1. reaction Ru(hfac)2* + O* → Ru(CF3C(O)CC(CF3)O)(hfac)* + OH* on Ru(0001), hfac: hexafluoroacetylacetonate: RPBE//rev-vdW-DF2 activation energy Ea (reference: reactants adsorbed separately) 2.11 eV